formula  symmetry  case  theory  average DOS within approximately ±0.4 eV of the Fermi level [states/eV per atom]
tetragonal iridium cobalt silicide IrCoSi  P4/nmm, #129  -  vdW-DF  1.121
triclinic Cu2CaSb2O4Se2  P-1, #2  arsenic at the selenium position, 1 of 8 replaced  r2SCAN+D3(BJ)  0.324